{"formula": "TiPtAuCu", "sg": "I-4m2", "case": "(100) facet, 9.7 Å film", "xc": "DFT (r2SCAN)", "work function φ [eV]": 4.97}
{"formula": "Fe2Pd8Sb", "sg": "C2/m", "case": "(001) surface, 11.8 Å film", "xc": "DFT (PBEsol)", "work function φ [eV]": 4.61}
{"formula": "RhSn4", "sg": "P4/nbm", "case": "(101) surface, 8.5 Å film", "xc": "DFT (PBEsol)", "work function φ [eV]": 4.35}
{"formula": "Sc2RuCo", "sg": "Fm-3m", "case": "(110) facet, 4.4 Å film", "xc": "AM05", "work function φ [eV]": 2.86}
{"formula": "Ge4SSe3", "case": "antimony-on-germanium substitution (Sb_Ge) (site 1 of 3) in a sheet, 1 in 16", "xc": "hybrid DFT (HSE06)", "remark": "doubtful: the k-mesh, or the interpolation on it, may be too coarse", "work function φ [eV]": 3.35}
{"formula": "MgNi2H3", "sg": "Cmce", "case": "(110) facet, 6.0 Å film", "xc": "EV93", "work function φ [eV]": 3.52}
{"formula": "HfRhAs", "sg": "Pnma", "case": "(010) facet, 7.8 Å film", "xc": "AM05", "work function φ [eV]": 4.05}
{"formula": "TiMo4", "sg": "R-3m", "case": "(0001) facet, 18.1 Å film", "xc": "hybrid DFT (HSE06)", "work function φ [eV]": 3.97}
{"formula": "Ba2SrGa", "sg": "P4/mmm", "case": "(110) facet, 11.6 Å film", "xc": "DFT (r2SCAN)", "work function φ [eV]": 2.51}
{"formula": "ScPdGa", "sg": "Pnma", "case": "(001) facet, 3.7 Å film", "xc": "DFT (LDA)", "work function φ [eV]": 4.34}
{"formula": "YScZnIn", "sg": "F-43m", "case": "(110) facet, 5.0 Å film", "xc": "MS1", "work function φ [eV]": 3.43}
{"formula": "TaZn3", "sg": "P63/mmc", "case": "(0001) surface, 6.7 Å film", "xc": "DFT (r2SCAN)", "work function φ [eV]": 4.36}